First-principles data

We ran r2SCAN+rVV10 on the (301) face of (SF3)(BF4) (space group I-4, #82) (remark: perhaps lowered by a distortion) and found that its surface formation energy is 0.09 J/m2.
We ran r2SCAN+U+rVV10 on CuMg3O4 (space group I4/mmm, #139) and found that its net magnetization is 0.00 μB per atom.
When the (201) face of Zr2N (space group P42/mnm, #136) is calculated with r²SCAN, the surface formation energy is 2.34 J/m2.
When the (11-20) face of CaCdS2 (space group P3m1, #156) is calculated with r²SCAN, the surface formation energy is 0.53 J/m2.
Experiment gives NaTaO3 (orthorhombic perovskite, Pnma) a band gap of 4.0 eV. We ran HSE06 on NaTaO3 (space group R-3c, #167) and found that its calculated band gap E_g is 4.18 eV.
When Sc3BeB5 (space group P-62m, #189) is calculated with r²SCAN, the net magnetization is 0.00 μB per atom.
When ScHf2Ta4Nb8 (space group I4/m, #87) is calculated with r²SCAN, the net magnetization is 0.00 μB per atom.
When Na2MgSn (space group P63/mmc, #194) is calculated with HSE06+D3, the calculated direct band gap is 0.76 eV, the volumetric mass density is 3.08 g cm⁻³ and the decomposition energy ΔE_d (compound minus competing phases) is 23 meV per atom.
When the (001) face of AlSnF5 (space group C2/m, #12) is calculated with r²SCAN, the surface formation energy is 0.08 J/m2.
When BeW6O12 (space group P1) is calculated with HSE06, the calculated direct band gap is 2.47 eV.
When the (113) face of La2Ac4O6Te3 (space group Fmmm, #69) is calculated with r2SCAN+rVV10, the surface formation energy is 0.91 J/m2.
When Tl2TaNbO6 (space group Imma, #74) is calculated with HSE06, the calculated band gap E_g is 1.01 eV.